Simulation summary

Within DFT-r2SCAN, Ce₃BeCrS₇ [#173] (600 K) is found to have a median heat-carrier MFP of 22 nm, a median group velocity of heat-carrying phonons of 2.4 km/s and a τ_median of heat-conducting phonons of 8.5 ps.